Formula & System & Method & Remark & Kinetic energy E$_k$ of He after scattering from the surface [eV] & He energy retention on reflection [%] \\
\hline
clean (100) surface of tungsten & one impact of a neutral 25 eV He atom, incident along the normal, on a line that passes 1.46 Å from W at the top and 1.59 Å from W at the top, slab at 0 K & PBEsol molecular dynamics & not checked against measurements; the slab relaxed to another structure in this functional; one trajectory, not a mean & 12.08 & 48.3 \\